DFT results

Ba3TiTa4O15 (P4/mbm) by r²SCAN -> abs(C$_{Q}$) for Ta 650 MHz, Ta NQR frequency ν$_{NQR}$ (highest line) 139 MHz
AlPu$_{3}$ (Pm$\bar{3}$m) by r²SCAN -> abs(m$_{spin}$) on Pu (SOC) 5.16 μB, abs(m$_{spin}$) on Al (SOC) 0.16 μB, net spin magnetisation including spin-orbit coupling 16.94 μB per formula unit